Computed values

formula; symmetry; case; functional; result
orthorhombic Ta2O5 (ditantalum pentoxide); Cmmm; +1.5% [001] uniaxial strain; LDA; "energy relative to the unstrained cell 6.824 meV/atom; uniaxial stress, positive in tension 10.72 GPa"
hexagonal Ca3Ag3PAs2; P-6; +2.4% isotropic strain within the (0001) plane; MACE-MPA-0 (machine-learned potential); "energy relative to the unstrained cell 8.718 meV/atom; mean in-plane stress, positive in tension 2.603 GPa"
Zn2SSe; P3m1; +2.4% biaxial strain in the (0001) plane, other dimensions held; LDA; "energy relative to the unstrained cell 12.90 meV/atom; mean in-plane stress, positive in tension 4.008 GPa"
tetragonal KCuH3; I4/mcm; +2.4% [110] uniaxial strain; PET-OMat-S+D3(BJ) (machine-learned potential); "energy relative to the unstrained cell 0.486 meV/atom; uniaxial stress, positive in tension 0.558 GPa"
PHF2; P212121; +2% biaxial strain in the (001) plane, other dimensions held; r2SCAN+D3(BJ); "energy relative to the unstrained cell -0.241 meV/atom; mean in-plane stress, positive in tension 0.574 GPa"
tetragonal Ba2ZrSnO6; P4/mmm; +1.5% isotropic strain within the (100) plane; PBEsol; "energy relative to the unstrained cell 6.207 meV/atom; mean in-plane stress, positive in tension 4.699 GPa"
zinc-blende boron monophosphide; -; +2.25% isotropic strain within the (001) plane; PBEsol; "energy relative to the unstrained cell 13.41 meV/atom; mean in-plane stress, positive in tension 7.813 GPa"
HfZrO4; Pc; -1% biaxial strain in the (001) plane; PET-MAD-S 1.6 (machine-learned potential); "energy relative to the unstrained cell 3.332 meV/atom; mean in-plane stress, positive in tension -4.821 GPa"